Computed values

We ran r2SCAN on cubic perovskite calcium titanium trioxide and found that its lattice parameter a is 3.852 Å, its density ρ is 3.949 g/cc and its mean nearest-neighbour (NN) spacing is 2.086 Å. Experimentally, it has a = 3.897 Å (cubic perovskite, high-temperature phase, above 1634 K). Experimentally, CaTiO3 (Pnma) has a density of 4.05 g/cm³.